First-principles data

formula	space group	case	method	remark	mean electron mass [m_e]
MgBeSnPbAs4	I-4	-	DFT-HSE06	-	0.08
AlNbO4	I41md	-	DFT (LDA)	-	1.53
MnAlSi	I4mm	-	vdW-DF-C09	doubtful	1.13
InAlBP3	Pmn21	-	DFT-r2SCAN	-	0.37
AgGaP2S6	C2	atomically thin sheet, 1 monolayer	HSE06+D3	-	0.47
MnBe5Te6	Cm	-	DFT-PBEsol	doubtful	0.94
CaTiIrGa	F-43m	-	DFT-PBEsol	doubtful	0.95
CaMg3O12	C2	-	DFT-PBEsol	-	1.53